Computed values

w-Al0.67Sc0.33N:Y with Y at 8.33% of cation sites, film orientation (0001), biaxial strain +2%, one Al28Sc16Y4N48 SQS, switching path: uniform, via layered hexagonal by LDA (remark: not checked against measurements) => energy barrier for polarization reversal 75.2 meV per formula unit, E_reversed − E_initial (dopants fixed in place) 3.7 meV per formula unit
amorphous Si3N4 with 4.3 NH2 and 4.3 NH per nm², reaction CH3O3S* + H2 → MeSO3H + H* at a full inhibitor layer of methanesulfonic acid (bound by MeSO3H + NH2* → CH3SO3* + NH3; 3.4 per nm²), 1.16 nm² cell, gas at 10 Pa by transition-state theory on r2SCAN+rVV10 (remark: this method missed its lab check on layers' densities and losses; its edge-sharing tetrahedra may be unusually reactive; one patch of a glass that a learned potential made; the slab has a lower form) => Arrhenius activation energy of the reaction from the adsorbed state at 250 °C 2.09 eV, log₁₀ of the Arrhenius prefactor for the surface reaction starting from the adsorbed state, in s⁻¹, at 250 °C 9.6, lg(k/s⁻¹) for the reaction starting from the adsorbed state, 250 °C -10.6, log k_b (base 10, backward reaction, s⁻¹) at 250 °C 1.4, Arrhenius desorption energy E_des of the gaseous product, T = 250 °C 0.55 eV, log₁₀ of the Arrhenius prefactor for desorption of the gaseous reaction product, in s⁻¹, at 250 °C 16.1
clean (110) surface of molybdenum, Al atom (in C4H10AlO; bonded to O and C, and to 2 Mo of the surface) of reacted AlMe2(OiPr) (split into C4H10AlO (on Mo) and CH3 (on Mo)), surface coverage 0.89 nm⁻² by PBEsol ΔSCF on r2SCAN+rVV10 geometries (remark: its lab check passed, but had no case like this; its calibration, in a metal, may not carry over; other products may be lower) => Al 2p3/2 core-level binding energy relative to E_F (calibrated against one experimental peak) 72.60 eV
Ru(chd)(CO)3 adsorbed on Ru(10-15), chd: 1,3-cyclohexadiene by rev-vdW-DF2 (remark: some starts fell apart, so it may be short-lived) => nearest-neighbor distance from adsorbate Ru to surface Ru 2.66 Å, nearest-neighbour C_ads–Ru_surf distance 2.05 Å, nearest-neighbour O_ads–Ru_surf distance 2.14 Å, maximum Ru-C bond length within the adsorbate 2.27 Å, longest C-C bond length in the adsorbate 1.54 Å, maximum C-O bond length within the adsorbate 1.32 Å
an extra Co atom in amorphous Si2N2O, mean over cells' lowest sites by r2SCAN+rVV10 on r2SCAN geometries (remark: not checked against measurements; a learned potential made the glass; the guest binds to a flaw of the glass in some cells) => double donor level (+2/+1) above E_v 0.48 eV, donor level (+1/0) above E_v 1.49 eV, acceptor level (0/−1) above E_v 2.54 eV
Ga-As bond breaking by HCl(aq) in GaAs modeled as a GaCl2(H2O)-AsH2 cluster, explicit solvation by 3 extra waters, 1 molar etchant in preassociated form, bond from metal to entering group formed first by ωB97M-V/SMD//B3LYP-D4 (remark: this method missed its lab check; the metal has fewer neighbors than in many solids, so may react far more easily than its film; the metal may hold too few waters; ωB97M-V's barriers on metals are below measured ones) => gas-phase electronic contribution to the activation free energy at 25 °C 49.1 kJ/mol, solvation contribution to the Gibbs free energy of activation (implicit solvent, 25 °C) 5.5 kJ/mol, ZPE contribution to ΔG‡ at 25 °C -9.3 kJ/mol, thermal enthalpy contribution to the Gibbs free energy of activation at 25 °C -2.3 kJ/mol, entropy term (-TΔS) of the free energy barrier at 25 °C 6.2 kJ/mol
the third transition state in the aqueous cleavage of the Si-Si bond of Si(SiH3)(OH)2-SiH3 (a cluster model of silicon) by F⁻ with NH4⁺, 3 further explicit waters, etchant at 1 mol/L, its parts already together, associative path; at this point: H transfer by B3LYP-D4/C-PCM => r(Si–Si_leaving) 4.086 Å, magnitude of the imaginary frequency ν‡ 864 cm⁻¹
LaHg3 (P63/mmc, hexagonal), relaxed using the r2SCAN functional by r2SCAN+SOC => ⟨v_F⟩ 4.82 ×10⁵ m/s
clean (111) surface of iridium, surface Ir atom (bonded to H and 9 Ir, and to Si of the adsorbate; 0.2 Å above the adsorbate-free surface's top heavy atom; one of 5 alike) beside reacted trisilylamine (split into H3NSi3 (on Ir) and 6 × H (on Ir)), surface coverage 0.98 nm⁻² by RPBE ΔSCF on r2SCAN+rVV10 geometries (remark: its lab check passed, but had no case like this; other products may be lower) => Ir 4f7/2 core-level binding energy relative to E_F (calibrated against one experimental peak) 60.78 eV, ΔE_B(Ir 4f7/2) relative to the substrate line -0.03 eV
third activated complex of the reaction in which an aqueous H2PO4⁻ ion breaks the silicon–oxygen bond of the SiO2 model compound Si(OH)3-OSiH3, 3 further explicit waters, etchant at 1 mol/L, associative path; at this point: Si-O breaks by B3LYP-D4/C-PCM => length of the Si–O bond to the leaving group 2.368 Å, magnitude of the imaginary frequency ν‡ 104 cm⁻¹
amorphous Al2O3 film with Mo(110) top and bottom electrodes and 6.2 × 10¹⁴ cm⁻² of extra oxygen, O vacancy (3.9 Å into the amorphous Al2O3 from the electrode's outer plane; nearest its centre are O at 1.7 Å, Al at 2.1 Å and Al at 2.1 Å) in a stack by PBEsol on r2SCAN geometries (remark: atoms' shifts narrowly missed their lab check; one small model of the interface; the stack has a lower, rebuilt form; includes a wider rearrangement of the stack) => initial-state contribution to the defect-induced Al 2p binding-energy shift of an atom 3.1 Å from the defect's center 0.06 eV, initial-state contribution to the defect-induced O 1s binding-energy shift ΔE_B of an individual atom 3.3 Å from the defect center (algebraically lower of 2 distinct shifts at that distance) 0.26 eV, defect-induced initial-state O 1s binding-energy shift for one atom 3.3 Å from the defect center (higher-valued of 2 site types at that distance) 0.36 eV, initial-state contribution to the defect-induced Al 2p binding-energy shift of an atom 3.4 Å from the defect's center 0.28 eV, initial-state contribution to the defect-induced O 1s binding-energy shift of an atom 3.4 Å from the defect's center 0.13 eV
amorphous phase of In-Ga-Zn-O with 2:2:1 cation stoichiometry, O atom (bonded to 1 In, 2 Ga and 1 Zn; to 1 In and 2 Ga without the defect; 3.43 Å from the defect) at interstitial H (charge -1; as H on metal; nearest metals Ga at 1.6 Å, In at 2.7 Å, Zn at 2.8 Å, In at 3.1 Å and Ga at 3.5 Å) by LAK on r2SCAN geometries (remark: such values missed their lab check; a learned potential made the glass; usually not the lowest form at this charge; includes a lasting rearrangement of the glass) => ¹⁷O quadrupole coupling constant (C_Q) 2.88 MHz